DFT results

[DFT-r2SCAN] Ni2Zr3Y2 [C2/m]: reflectance at a wavelength of 450 nm = 53 %, reflectance at a wavelength of 550 nm = 55 %, reflectance at a wavelength of 633 nm = 55 %, reflectance at a wavelength of 650 nm = 56 %
[DFT-r2SCAN] NaMg3Al6Si6O18(BO3)3(OH)4 [R3m]: ΔEf = -2.9 eV per atom
[DFT-r2SCAN] Mg2Ga3 [P4/mbm]: ΔEf = -0.1 eV per atom
[DFT-r2SCAN] CuPd3La2Si4 [P-4m2]: absolute value of eQV_zz/h at the copper nucleus = 4.40 MHz, highest Cu NQR frequency = 2.20 MHz
[GW (G0W0@r²SCAN)] potassium hexafluoronickelate [Fm-3m]: computed band gap = 5.8 eV
[DFT-r2SCAN] CuDy3GeSe7 [P6_3]: Bader volume averaged over Dy sites = 16.7 Å^3, Bader volume averaged over Cu sites = 14.4 Å^3, Bader volume averaged over Ge sites = 14.3 Å^3, Bader volume averaged over Se sites = 28.7 Å^3
[r²SCAN+rVV10] yttrium(III) bromide [R-3]: elastic tensor component C15 = -1.1 GPa
[DFT-r2SCAN] LaMgIn [P-62m]: compression modulus = 49 GPa